{"formula": "bare MgO(100)", "case": "recoil ejection of Mg from the surface, kick 50° from the outward normal at a random open azimuth to the Mg atom, which has 5 Mg-O bonds to the surface and lies 0.04 Å below the highest atom, 1.41 nm² cell at 0 K, one trajectory after a recoil of 18.21 eV", "xc": "r²SCAN molecular dynamics", "kinetic energy of the Mg along the normal (at 60.93 fs) [eV]": 1.19, "kinetic energy of the Mg along the normal (at 80.39 fs) [eV]": 0.60, "kinetic energy of the Mg along the normal (at 106.52 fs) [eV]": 0.33}